## Sb$_6$SeS$_5$ (space group P1), at p = 2 GPa
rev-vdW-DF2 results
density of electronic states g(E) within roughly 0.4 eV on either side of the Fermi level: 0.212 states/eV per atom

## WNb (space group Cmmm)
vdW-DF3-opt2 results
density of electronic states g(E) within roughly 0.4 eV on either side of the Fermi level: 0.725 states/eV per atom

## La3Pd4Hg4 (space group Immm)
r2SCAN results
density of electronic states g(E) within roughly 0.4 eV on either side of the Fermi level: 0.523 states/eV per atom
Voigt–Reuss–Hill shear modulus: 17.30 GPa
E$_{Hill}$: 48.60 GPa
Voigt-Reuss-Hill Poisson ratio ν$_{VRH}$: 0.405
polycrystalline longitudinal sound velocity: 3.186 km/s
v$_t$ (polycrystal): 1.273 km/s

## PtMnS$_2$ (space group R$\bar{3}$m), spin-polarized, FM
mBEEF results
density of electronic states g(E) within roughly 0.4 eV on either side of the Fermi level: 0.423 states/eV per atom
spin polarization near the Fermi level: -7.60 %
largest on-site spin moment: 2.102 μ_B

## NiPd$_2$Co$_3$ (space group Imma)
r2SCAN+rVV10 results
density of electronic states g(E) within roughly 0.4 eV on either side of the Fermi level: 0.799 states/eV per atom
spin polarization near the Fermi level: -65.98 %
largest on-site spin moment: 2.139 μ_B

## PdPtRhCr (space group P4mm), (100) plane strained biaxially by -3%
PBEsol results
density of electronic states g(E) within roughly 0.4 eV on either side of the Fermi level: 0.965 states/eV per atom
largest on-site spin moment: 1.145 μ_B
energy relative to the unstrained structure: 41.72 meV/atom
mean biaxial stress (tension positive): -17.31 GPa

## SnZn$_5$Ru$_6$ (space group Cmmm), at the lattice parameters of Ru$_6$Al$_5$Sn
r2SCAN results
density of electronic states g(E) within roughly 0.4 eV on either side of the Fermi level: 0.834 states/eV per atom
spin polarization near the Fermi level: -41.89 %
largest on-site spin moment: 0.983 μ_B

## Ni$_5$PtPdCo$_2$ (space group P$\bar{1}$), ordered P$\bar{1}$ structure with 100% unlike-atom pairs
HSEsol results
remark: doubtful: the cells may be in different spin or electronic states, so their differences needn't come from the stated change
density of electronic states g(E) within roughly 0.4 eV on either side of the Fermi level: 0.306 states/eV per atom
spin polarization near the Fermi level: -35.62 %
largest on-site spin moment: 2.232 μ_B